Computed values

Task: estimate the r²SCAN result for a (001)-oriented orthorhombic tantalum carbide Ta₁₅C₁₄ surface (Immm).
Answer: γ_surf 1.60 J m⁻²

Task: estimate the r²SCAN+rVV10 result for a (112̄0)-oriented rhombohedral Al₇Sb₃Te₇ surface (R3).
Answer: γ_surf 0.31 J m⁻²

Task: estimate the r²SCAN result for a (201̄)-oriented monoclinic aluminum titanium oxide Al₄TiO₈ surface (C2/m).
Answer: γ_surf 1.05 J m⁻²

Task: estimate the r²SCAN result for a (110)-oriented monoclinic titanium tantalum osmium germanide Ti₃TaOs₅Ge surface (P2₁/m).
Answer: γ_surf 2.79 J m⁻²

Q: What does r²SCAN give for a (101̄0)-oriented trigonal B₂O₇Si₂ surface (P321)?
A: The γ_surf is 0.47 J m⁻².

Task: estimate the r²SCAN result for a (100)-oriented tetragonal intermetallic PtHg surface (P4/mmm).
Answer: γ_surf 0.86 J m⁻²

Task: estimate the r²SCAN result for a (100)-oriented orthorhombic HgSe₃Si surface (Pnma).
Answer: γ_surf 0.26 J m⁻²

Q: What does r²SCAN give for a (001)-oriented triclinic lithium silver gold fluoride Li₈Ag₃₁AuF₄₀ surface (P1) (remark: may be polar)?
A: The γ_surf is 0.39 J m⁻².